First-principles data

At the HSE06 level, MgNa2GeO4 [Pc, monoclinic] shows an E_form of -2.09 eV per atom.
At the r2SCAN level, TcLiP [P4/nmm, tetragonal] shows a K_0 of 95 GPa.
At the r2SCAN+rVV10 level, GaTl3Te4 [I-42m, tetragonal] shows an E_form of -0.35 eV per atom.
According to r2SCAN, the (001) surface of CeOsSi [P4/nmm] has a work function Φ of 2.18 eV.
At the r2SCAN level, a neutral missing Ni atom in Al2PdNiSi2 [P-4m2, tetragonal] shows a change in net magnetic moment per vacancy of 0.00 Bohr magnetons.
At the r2SCAN level, Nb3SrCl3F6 [C2/m, monoclinic] shows a calculated band gap of 1.36 eV.
According to a learned potential, on slabs that it relaxed and DFT didn't, Na2SrC3 [I4/mmm] (face: (0 0 1)) has an area-weighted surface energy of the Wulff shape (MLIP-relaxed slabs, no DFT relaxation) of 0.69 J/m², a Wulff area fraction of the main facet family from slabs relaxed with a machine-learning potential but not with DFT of 47 %, a flatness of the equilibrium crystal shape from slabs relaxed with a machine-learning potential rather than DFT of 1, a Wulff shape elongation (MLIP-relaxed slabs, no DFT relaxation) of 1.04, a Wulff particle sphericity Ψ (surface slabs relaxed by a machine-learning force field, not DFT) of 0.94 and a Wulff area fraction of {001} from slabs relaxed with a machine-learned potential and not with DFT of 21 %.
According to derived from a search for surface states (r2SCAN), InScO3 [R-3, rhombohedral] (remark: may differ on a face or cut of like energy) has a surface-to-bulk band gap ratio (semilocal DFT) of 85 %.
According to r2SCAN+rVV10, Cd4Se3S [Pmn21] has an atomic volume of 27.5 Å³ per atom.
According to HSE06, α-VTeO4 [P21/c] has a calculated minimum direct energy gap of 3.50 eV.
According to r2SCAN, Cs3RbTlAl3S8 [C2] has a ρ of 3.34 g/cm3, an E_hull (compound itself excluded from the hull) of 35 meV/atom and a cohesive energy of 3.78 eV per atom.
According to r2SCAN, NaPb [P4/mmm] has an E_form of -0.22 eV per atom. Experimentally, NaPb (I41/acd) has a formation enthalpy of -11 kcal/mol (298 K).